Computed values

- Ga3N2P (Cmc21): hybrid DFT (HSE06) lattice parameter a 10.23 Å, lattice constant b 5.872 Å, c 5.535 Å, theoretical density 5.355 g/cm^3, average nearest-neighbour interatomic distance 2.031 Å
- PdAu2 (C2/m), -3.6% uniaxial strain along [010], other dimensions held: DFT-PBEsol calculated energy gap 0.00 eV